DFT results

Within r²SCAN+rVV10 shifted to the HSE06 gap, strontium hexafluoroaurate(V) (SrAu2F12) (P-4m2) is found to have a long-wavelength refractive index of 1.70, an optical dielectric constant of 2.88, an index of refraction n for 589 nm light of 1.74, a birefringence in the long-wavelength limit of 0.010, an optical birefringence at 589 nm of 0.009 and an Abbe's number of 23.

Within r²SCAN shifted to the HSE06 gap, MgAl2SiN4 (I-42m) is found to have a long-wavelength refractive index of 2.01, an optical dielectric constant of 4.03, an index of refraction n for 589 nm light of 2.04, a birefringence in the long-wavelength limit of 0.028, an optical birefringence at 589 nm of 0.032 and an Abbe's number of 40.

Within r²SCAN shifted to the HSE06 gap, Na(H2SeO3)(HSeO3) (Pc) is found to have a long-wavelength refractive index of 1.70, an optical dielectric constant of 2.90, an index of refraction n for 589 nm light of 1.73, a birefringence in the long-wavelength limit of 0.139, an optical birefringence at 589 nm of 0.146 and an Abbe's number of 38.

Within r²SCAN+rVV10 shifted to the HSE06 gap, barium orthothiosilicate (Ba2SiS4) (Ama2) is found to have a long-wavelength refractive index of 2.12, an optical dielectric constant of 4.48, an index of refraction n for 589 nm light of 2.19, a birefringence in the long-wavelength limit of 0.041, an optical birefringence at 589 nm of 0.045 and an Abbe's number of 22.

Tl3BrCl2 (Immm) was studied in r²SCAN+rVV10 shifted to the HSE06 gap, where its long-wavelength refractive index equals 2.13, its optical dielectric constant equals 4.55, its index of refraction n for 589 nm light equals 2.24, its birefringence in the long-wavelength limit equals 0.004, its optical birefringence at 589 nm equals 0.006 and its Abbe's number equals 13.

PdC8O2N2H10I2 (P-1) was studied in r²SCAN+rVV10 shifted to the HSE06 gap, where its long-wavelength refractive index equals 1.87, its optical dielectric constant equals 3.50, its index of refraction n for 589 nm light equals 1.93, its birefringence in the long-wavelength limit equals 0.165, its optical birefringence at 589 nm equals 0.224 and its Abbe's number equals 18.

aluminum chromium fluoride (AlCrF6) (R-3) was studied in r²SCAN+U shifted to the HSE06 gap, where its long-wavelength refractive index equals 1.48, its optical dielectric constant equals 2.18, its index of refraction n for 589 nm light equals 1.49, its birefringence in the long-wavelength limit equals 0.002, its optical birefringence at 589 nm equals 0.003 and its Abbe's number equals 76.

C8H6ClF3N2O4 (P-1) was studied in r²SCAN+rVV10 shifted to the HSE06 gap, where its long-wavelength refractive index equals 1.69, its optical dielectric constant equals 2.87, its index of refraction n for 589 nm light equals 1.74, its birefringence in the long-wavelength limit equals 0.339, its optical birefringence at 589 nm equals 0.396 and its Abbe's number equals 22.